{"compound": "Cm7Mo7O30", "space_group": "R-3", "method": "r²SCAN+U", "ρ [g cm⁻³]": 8.62, "energy above the convex hull of competing phases [meV/atom]": 28}
{"compound": "VScB4", "space_group": "P6/mmm, hexagonal", "method": "DFT-r2SCAN", "ρ [g cm⁻³]": 4.39, "energy above the convex hull of competing phases [meV/atom]": -32, "E_coh [eV atom⁻¹]": 6.44, "N(EF) [per eV per atom]": 0.21}
{"compound": "Pt2ZnCu5O8", "space_group": "Immm, orthorhombic", "method": "r²SCAN+U", "ρ [g cm⁻³]": 8.16}
{"compound": "Hg3S2O7", "space_group": "P1, triclinic", "method": "r²SCAN+D4", "ρ [g cm⁻³]": 5.95, "energy above the convex hull of competing phases [meV/atom]": 54}
{"compound": "ordered Na0.5Li0.5VMoO6", "space_group": "Cm, monoclinic", "method": "r²SCAN+rVV10", "ρ [g cm⁻³]": 3.97, "energy above the convex hull of competing phases [meV/atom]": 15, "E_coh [eV atom⁻¹]": 5.61}
{"compound": "NbScN2", "space_group": "C2/m, monoclinic", "system": "spin polarisation off", "method": "DFT-r2SCAN", "ρ [g cm⁻³]": 6.31, "E_coh [eV atom⁻¹]": 6.75, "N(EF) [per eV per atom]": 0.297}
{"compound": "Os2RuHf3", "space_group": "P4/mmm, tetragonal", "method": "DFT-r2SCAN", "ρ [g cm⁻³]": 16.61, "energy above the convex hull of competing phases [meV/atom]": 1, "E_coh [eV atom⁻¹]": 7.77, "N(EF) [per eV per atom]": 0.14}
{"compound": "AlS3O9Cl3", "space_group": "P-3, trigonal", "method": "optB86b-vdW", "ρ [g cm⁻³]": 2.14, "energy above the convex hull of competing phases [meV/atom]": 29}
{"compound": "CuNa2Sb", "space_group": "Cmcm, orthorhombic", "method": "r²SCAN+rVV10", "ρ [g cm⁻³]": 4.01, "energy above the convex hull of competing phases [meV/atom]": 36, "E_coh [eV atom⁻¹]": 2.65}
{"compound": "FeK2O4", "space_group": "Pnma, orthorhombic", "method": "r²SCAN+U", "ρ [g cm⁻³]": 2.90, "energy above the convex hull of competing phases [meV/atom]": 73, "measured": "density = 2.829 g/cm³"}
{"compound": "MgGeTeO6", "space_group": "P312, trigonal", "method": "DFT-r2SCAN", "ρ [g cm⁻³]": 5.47, "energy above the convex hull of competing phases [meV/atom]": -2, "E_coh [eV atom⁻¹]": 4.56}
{"compound": "GaZn2Ag", "space_group": "P-6m2, hexagonal", "method": "r²SCAN+rVV10", "ρ [g cm⁻³]": 8.22, "E_coh [eV atom⁻¹]": 2.36, "N(EF) [per eV per atom]": 0.22}